First-principles data

We ran r2SCAN+rVV10 on Bi4Br21Sb3 (space group R3) and found that its D_calc is 5.09 g/cm^3, its formation energy with respect to competing phases is 39 meV/atom and its atomization energy per atom is 2.49 eV atom⁻¹.
When Ag14Br18HLi3 (space group P31m) is calculated with r2SCAN+D4, the D_calc is 4.97 g/cm^3 and the formation energy with respect to competing phases is 73 meV/atom.
When TiPt5Si (space group P4/mmm) is calculated with DFT-LDA, the D_calc is 16.94 g/cm^3, the formation energy with respect to competing phases is -28 meV/atom and the density of states at the Fermi level is 0.19 per eV per atom.
When Sr3LuScO6 (strontium lutetium scandium oxide) (space group Cmcm) is calculated with r2SCAN meta-GGA, the D_calc is 5.58 g/cm^3, the formation energy with respect to competing phases is 81 meV/atom and the atomization energy per atom is 6.12 eV atom⁻¹.
We ran r2SCAN meta-GGA on AuIn2 (space group Fm-3m) and found that its D_calc is 9.97 g/cm^3, its formation energy with respect to competing phases is -63 meV/atom, its atomization energy per atom is 3.04 eV atom⁻¹ and its density of states at the Fermi level is 0.33 per eV per atom. In the lab, it shows a density of 10.3 g/cm³.
When H3IK5Sb (space group P4mm) is calculated with r2SCAN+rVV10, the D_calc is 2.50 g/cm^3 and the formation energy with respect to competing phases is 32 meV/atom.
When KCuAu6 (space group C2/m) is calculated with r2SCAN meta-GGA, the D_calc is 13.43 g/cm^3, the atomization energy per atom is 3.28 eV atom⁻¹ and the density of states at the Fermi level is 0.218 per eV per atom.
We ran OFR2 on RhPtSb2 (rhodium platinum antimonide) (space group Pmma) and found that its D_calc is 11.41 g/cm^3 and its density of states at the Fermi level is 0.47 per eV per atom.